Computed values

rutile GeO2, clean (110) surface, ordered monolayer of the alcohol C8H18O (R-OH → RO* + H*, R = octyl, H* on a surface anion) | BEEF-vdW on rev-vdW-DF2 geometries (remark: this kind of calculation missed its lab check; sensitive to the slab's thickness; at one density or more, protons moved, so the layer isn't quite the equation's product) | coverage Γ of lowest E per molecule (tested at 2.8, 3.74 and 4.2): 2.80 molecules/nm²
In-Zn-O in the amorphous phase (In:Zn at. ratio 5:1), O atom (bonded to 4 In; 2.99 Å from the defect) at interstitial H (charge -1; as H on metal; nearest metals In at 1.9 Å, In at 2.0 Å, In at 2.9 Å, Zn at 3.1 Å and Zn at 3.4 Å) | r2SCAN (remark: not checked against measurements; a learned potential made the glass; usually not the lowest form at this charge; without the cell's charged background, about 0.2 eV higher per unit of positive charge; with the core hole its sign may differ) | ΔE_B(O 1s, initial state) with respect to the pristine-film O average: 0.24 eV | initial-state O 1s core-level binding energy shift relative to the same atom in the defect-free structure: 0.17 eV
one Hf atom on free-standing monolayer h-BN with a 21.8° tilt boundary of pentagons and heptagons, with N-N bonds | r2SCAN+rVV10 (remark: not checked against measurements; a trap on the path costs more to leave; from below, a trap on the path costs more to leave; the highest hop lies on one face, not in the crossing; assumes that the spin changes freely) | out-of-plane diffusion barrier across the sheet from the top side, from the landing site: 0.44 eV | through-layer migration barrier for an atom landing on the lower face, relative to its landing site: 0.51 eV
Ga-Zn-O in the amorphous phase (Ga:Zn at. ratio 1:1), O atom (bonded to 2 Ga and 2 Zn; 3.23 Å from the defect) at interstitial H (charge -1; as H on metal; nearest metals Zn at 1.6 Å, Zn at 2.2 Å, Zn at 2.4 Å, Zn at 2.8 Å and Ga at 2.8 Å) | r2SCAN (remark: such values missed their lab check; a learned potential made the glass; usually not the lowest form at this charge; includes a lasting rearrangement of the glass) | electric quadrupole coupling constant C_Q of the O-17 nucleus: -2.01 MHz | EFG asymmetry parameter η: 0.38